Calculated properties

Task: estimate the r²SCAN result for the (101) surface of tetragonal LaOF (space group P4/nmm) (ending in OF over La).
Answer: height of occupied surface states above the valence-band maximum (VBM) 0.18 eV and tensile surface stress τ averaged over in-plane directions 1.7 N/m